(101)-oriented α-cristobalite SiO2 with 4.9 × 10¹⁴ surface F atoms/cm², surface Si atom (bonded to 3 O, and to C of the adsorbate; 1.4 Å below the adsorbate-free surface's top heavy atom) beside reacted CF2 (turned into CF3 (with F from the slab, on Si)), adsorbate coverage of 0.61 per nm² | HSE06 ΔSCF on r2SCAN+rVV10 geometries (remark: its lab check passed, but had no case like this; other products may be lower) | core-level Si 2p3/2 binding energy (from the vacuum level of the adsorbate-free surface, calibrated to one measured line): 109.49 eV | core-level Si 2p3/2 binding-energy shift (relative to the substrate's own line): -0.35 eV